DFT results

Within DFT (r2SCAN), Ca2Ir2Si (space group C2/c) is found to have a C46 of 2.5 GPa.
Within r2SCAN+U, double perovskite Sr2CoTeO6 is found to have a C44 of 70.0 GPa, a C55 of 76.6 GPa, a C66 of 37.4 GPa, a C15 of -5.3 GPa, a C25 of 0.9 GPa and a C35 of 3.2 GPa.
Within DFT (r2SCAN), Li3SrMnN3 (space group R-3) is found to have a C11 of 180 GPa, a C12 of 46.9 GPa, a C13 of 43.0 GPa, a C33 of 157 GPa, a C44 of 64.8 GPa and a C14 of 2.4 GPa.
MnIn2HfO6 (space group R3) was studied in r2SCAN+U, where its C11 equals 285 GPa, its C12 equals 154 GPa, its C13 equals 113 GPa, its C33 equals 221 GPa, its C44 equals 57.3 GPa and its C14 equals 12.0 GPa.
Ba8Ag5Au (space group I-4) was studied in DFT (r2SCAN), where its C16 equals -0.1 GPa.
Within r2SCAN+U, ZnVSi2O6 (space group C2/c) is found to have a C11 of 171 GPa, a C12 of 79.0 GPa, a C13 of 58.7 GPa, a C22 of 149 GPa, a C23 of 74.8 GPa and a C33 of 303 GPa.
Within DFT (r2SCAN), ScRhZn11 (space group C2/m) is found to have a C44 of 74.9 GPa, a C55 of 51.7 GPa, a C66 of 46.5 GPa, a C15 of -2.6 GPa, a C25 of -2.0 GPa and a C35 of 9.2 GPa.
C10H4Cl8N2Zn (space group P42nm) was studied in r2SCAN+rVV10, where its C11 equals 18.1 GPa, its C12 equals 7.9 GPa, its C13 equals 13.8 GPa, its C33 equals 20.9 GPa, its C44 equals 12.3 GPa and its C66 equals 7.9 GPa.
Within DFT (r2SCAN), Mg5Ag2Ga (space group Pbam) is found to have a C11 of 99.5 GPa, a C12 of 29.5 GPa, a C13 of 24.1 GPa, a C22 of 95.5 GPa, a C23 of 50.0 GPa and a C33 of 99.0 GPa.
Within DFT (r2SCAN), Er3Pd7P4 (space group C2/m) is found to have a C11 of 222 GPa, a C12 of 111 GPa, a C13 of 105 GPa, a C22 of 206 GPa, a C23 of 125 GPa and a C33 of 223 GPa.
Within DFT (r2SCAN), HfSn2 (space group P6222) is found to have a C11 of 194 GPa, a C12 of 48.8 GPa, a C13 of 45.9 GPa, a C33 of 251 GPa and a C44 of 42.0 GPa.
Within r2SCAN+U, Mn2InTaO6 (space group R3) is found to have a C11 of 293 GPa, a C12 of 147 GPa, a C13 of 120 GPa, a C33 of 237 GPa, a C44 of 70.4 GPa and a C14 of 5.1 GPa.
Ta5Au (space group Cmmm) was studied in DFT (r2SCAN), where its C11 equals 256 GPa, its C12 equals 186 GPa, its C13 equals 191 GPa, its C22 equals 320 GPa, its C23 equals 134 GPa and its C33 equals 286 GPa.
LaNiRhZn (space group R3m) was studied in DFT (r2SCAN), where its C11 equals 132 GPa, its C12 equals 30.5 GPa, its C13 equals 50.4 GPa, its C33 equals 130 GPa, its C44 equals 16.2 GPa and its C14 equals -0.6 GPa.
Within DFT (r2SCAN), VP2 (space group C2/m) is found to have a C44 of 161 GPa, a C55 of 128 GPa, a C66 of 120 GPa, a C15 of 2.2 GPa, a C25 of 20.3 GPa and a C35 of -16.6 GPa.
La4Mg3Co2 (space group P2/m) was studied in DFT (r2SCAN), where its C44 equals 28.1 GPa, its C55 equals 22.7 GPa, its C66 equals 22.5 GPa, its C15 equals 4.0 GPa, its C25 equals 0.7 GPa and its C35 equals -2.3 GPa.
ordered Sr0.5Ca0.5SnS2 (space group P2/m) was studied in r2SCAN+rVV10, where its C11 equals 99.6 GPa, its C12 equals 31.5 GPa, its C13 equals 45.3 GPa, its C22 equals 99.0 GPa, its C23 equals 45.3 GPa and its C33 equals 94.1 GPa.
Within DFT (r2SCAN), Tm3Cu4Ge4 (space group Immm) is found to have a C44 of 74.3 GPa, a C55 of 71.8 GPa and a C66 of 93.9 GPa.
C24H16F4I2N2 (space group P-1) was studied in r2SCAN+rVV10, where its C11 equals 49.1 GPa, its C12 equals 23.7 GPa, its C13 equals 16.0 GPa, its C22 equals 24.3 GPa, its C23 equals 10.7 GPa and its C33 equals 14.7 GPa.
Cr2Pd9Sn (space group P4/mmm) was studied in DFT (r2SCAN), where its C11 equals 207 GPa, its C12 equals 146 GPa, its C13 equals 151 GPa, its C33 equals 204 GPa, its C44 equals 84.3 GPa and its C66 equals 79.2 GPa.
Au2Al2Bi (space group I4/mmm) was studied in DFT (r2SCAN), where its C11 equals 121 GPa, its C12 equals 91.2 GPa, its C13 equals 73.2 GPa, its C33 equals 166 GPa, its C44 equals 42.2 GPa and its C66 equals 28.0 GPa.
Within DFT (r2SCAN), NbNi4Zn5 (space group P4/mmm) is found to have a C11 of 189 GPa, a C12 of 162 GPa, a C13 of 159 GPa, a C33 of 170 GPa, a C44 of 125 GPa and a C66 of 96.1 GPa.
Within DFT (r2SCAN), W3Mn8Al (space group P3m1) is found to have a C11 of 253 GPa, a C12 of 31.3 GPa, a C13 of 55.5 GPa, a C33 of 314 GPa, a C44 of 94.3 GPa and a C14 of 0.5 GPa.
Ti6CSe2 (space group C2/m) was studied in DFT (r2SCAN), where its C44 equals 97.5 GPa, its C55 equals 79.0 GPa, its C66 equals 101 GPa, its C15 equals 6.2 GPa, its C25 equals 1.7 GPa and its C35 equals -3.5 GPa.